Calculated properties

Crystal	Symmetry	System	Method	Electron effective mass m* [m0]
AlCu₃In₂O₆	C2/m	+2% [100] uniaxial strain, lateral dimensions fixed	optB88-vdW	0.42